Calculated properties

monoclinic ZnGaInO₄ in P2/m, No. 10, substitutional Pt impurity at the Ga site (PtGa), no cation disorder, lowest-energy defect geometry at each charge by hybrid DFT (HSE06) (remark: not checked against measurements) => defect relaxation volume in charge state -1 at E_F = E_VBM 7.7 Å3, relaxation volume for q = -1, E_F at the CBM 4.0 Å3, dΔE_f/dε for (001) in-plane biaxial strain (positive in tension), q = -1, ε_F = 0 at the VBM -197 meV/%, slope of defect formation energy vs. tensile strain, uniaxial stress along [100], charge -1, Fermi level at the valence band edge 10 meV/%
OH-terminated amorphous HfO₂ (6.7 OH nm⁻²), (cyclopentadienyl)tris(dimethylamido)hafnium adsorbed on a full inhibitor layer of butylphosphonic acid (bound by BuPO3H2 + OH* → PC4H10O3* + H2O; 3.3 per nm²), less one molecule per cell,, 1.19 nm² periodic slab, gas held at 10 Pa by transition-state theory on rev-vdW-DF2//r2SCAN+rVV10 (remark: not checked against measurements; one patch of a glass that a learned potential made; with estimated vibrations) => log10 of the equilibrium fractional coverage by the intact molecule at 250 °C, ignoring reactions -6.0